Simulation summary

4H-SiC [P63mc], Al_{Si}–Si_{C}, 4H polytype, charge 0, spin 1/2, on the quasi-cubic site of C and the quasi-cubic site of Si, about C3v symmetry, nucleus: C with 4 Si at 1.87 to 1.90 Å, 3.2 Å from the atom with the most spin, mean of 3 alike; HSE06; ¹³C hyperfine tensor eigenvalue with the smallest absolute value: 8.54 MHz; principal ¹³C hyperfine coupling constant of intermediate magnitude: 8.88 MHz; largest-magnitude principal value of the ¹³C hyperfine tensor: 18.1 MHz; core-polarization contribution to the ¹³C isotropic hyperfine coupling constant: -3.18 MHz
one Nb atom on free-standing 1H-MoS2 single layer with one column of S (upper and lower) substituted by O, as adsorbed, periodic sheet model with 81 atoms; r2SCAN+rVV10; E_HOMO − E_vac (atom side): -4.53 eV; LUMO level, with the atom-side vacuum level as zero: -4.19 eV
C [Fd-3m], interstitial boron atom at a 90° Shockley partial dislocation, Burgers vector 1/6⟨112⟩, line along ⟨110⟩, glide plane (111), core structure: glide set, with the double-period reconstruction, one defect per 10.1 Å of line; r2SCAN (remark: this method missed its lab check in Si); binding energy to the dislocation (positive = attractive) at a Fermi level 0.01 eV above the VBM: 7.12 eV; binding energy to the dislocation (positive = attractive) at a Fermi level 3.88 eV above the VBM: 7.46 eV
beta-Ga2O3 [C2/m], Ca on Ga's site next to a vacancy of O, on the O site with 3 Ga neighbours at a mean 1.91 Å and the Ga site with 6 O neighbours at a mean 2.00 Å, net spin 1 μB at charge +2 and 0 μB at charge +1, in a metastable form at charge +2; HSE06 (remark: such energies were too low in their lab check); Eem for electron capture at q = +2 (vertical, if radiative): 2.66 eV
amorphous Ga-Zn-O with Ga:Zn = 2:1, Ga atom (bonded to 4 O; 3.26 Å from the defect) at interstitial H (charge -1; as H on metal; nearest metals Ga at 1.6 Å, Zn at 1.8 Å, Ga at 2.9 Å, Ga at 3.2 Å and Zn at 3.2 Å); r2SCAN (remark: such values missed their lab check; a learned potential made the glass; usually not the lowest form at this charge); C_Q(⁷¹Ga): 9.7 MHz; asymmetry parameter η of the electric field gradient tensor: 0.05
fluorinated (110)-oriented rutile SnO2 with a surface fluorine concentration of 9.3 atoms nm⁻², reaction Sn* + F* + HI(g) → SnI* + HF(g) at a top Sn atom (originally bonded to 5 O and 1 F), lateral cell area of 1.29 nm²; RPBE//r2SCAN+rVV10 (remark: not checked against measurements; sensitive to the slab's thickness); energy of reaction for ligand uptake: -0.22 eV
β-Si3N4 [P63/m], Mg_{Si}–Si_{N}, 3-coordinate N site, mean N–Si bond length 1.74 Å, spin-only moments 1 μB (charge +2) and 0 μB (charge +1), charge +1 in a higher-lying local minimum; DD-r2SCAN (remark: it has rearranged away from the named sites; a lower electronic state was found; other motions may carry the capture; such barriers missed their lab check, and real ones can be far lower); Marcus barrier for electron capture in charge state +2: 1.22 eV
antipolar orthorhombic (Pbca) HfO2 with Sc on 12.5% of the cation sites and compensating vacancies on 3.12% of the O sites, clamped to the polar phase's (111) plane at +2% biaxial strain, in its own lowest orientation, one quasi-random Hf28Sc4O62 cell; r2SCAN (remark: not checked against measurements); energy referenced to the polar Pca21 film: -3.6 meV per formula unit
GaAs, Si_{Ga}–H_{i}, charge +1, spin 1/2, about C3v symmetry, nucleus: Si with 1 H at 1.54 Å and 3 As at 2.36 Å, part of the defect, 3.4 Å from the atom with the most spin; HSE06 (remark: this charge is never the stable one; the isotropic part lacks core polarization); smallest-magnitude principal value of the ²⁹Si hyperfine tensor: -210 MHz; ²⁹Si principal hyperfine coupling constant (intermediate in magnitude): -210 MHz; largest-magnitude principal value of the ²⁹Si hyperfine tensor: -291 MHz
amorphous Ga-Zn-O with Ga:Zn = 5:1, O atom (bonded to 3 Ga; 2.87 Å from the defect) at interstitial H (charge -1; as a hydroxyl; nearest metals Ga at 2.4 Å, Ga at 2.5 Å, Ga at 2.8 Å, Ga at 3.0 Å and Ga at 3.2 Å); HSE06 on r2SCAN geometries (remark: such values missed their lab check; a learned potential made the glass; metals trap two of the electrons; includes a lasting rearrangement of the glass); C_Q(¹⁷O): 5.88 MHz
electron-induced ion-pair dissociation of gaseous Mn(CO)4 into CO⁺ and Mn(CO)3⁻; CCSD(T)//ωB97X-D3(BJ) (remark: not checked against measurements; some of this molecule's thresholds have a large triples correction; a ground state's spin is unsure); thermochemical onset at 0 K: 14.14 eV
ZnO, Ag_{Zn}–Sn_{Zn}, ground-state structure at each charge state q; r2SCAN (remark: not checked against measurements); Ω_rel for q = +1 with EF at the valence-band maximum: 18.1 Å³; relaxation volume at charge +1, Fermi level at the bottom of the conduction band: 19.8 Å³; slope of defect formation energy vs. (001) biaxial tensile strain, charge state +1, Fermi level at VBM: -265 meV/%; dE_f/dε for uniaxial stress ∥ [100] (ε > 0 in tension, q = +1, EF = E_VBM, min. over orientations): -81 meV/%; formation energy change per unit tensile strain under [100] uniaxial stress, highest value over orientations, q = +1, EF at the valence band maximum: -64 meV/%